Formula	Space group	Functional	Result
yttrium scandium oxide (Y3ScO6)	Ia-3, cubic	HSE06	calculated smallest direct gap 5.40 eV; calculated band gap including spin-orbit coupling 5.39 eV; theoretical density 4.81 g/cc; decomposition energy (negative if stable) 28 meV per atom
calcium mercury zinc sulfide (Ca2HgZnS4)	I-42m, tetragonal	HSE06	calculated smallest direct gap 2.66 eV